Computed values

[DFT (r2SCAN)] N₃PW₂ (No. 8): cell volume per atom = 11.0 Å3/atom
[DFT-PBEsol] CHf₄N₃ (No. 221): DOS near E_F (about ±0.4 eV) = 0.273 states/eV per atom
[optB88-vdW] AlAs₂Ga₃Sb₂ (No. 6): formation energy from the elements = -0.27 eV/atom
[DFT-PBE] A15 GeNb₃: formation energy from the elements = -0.29 eV/atom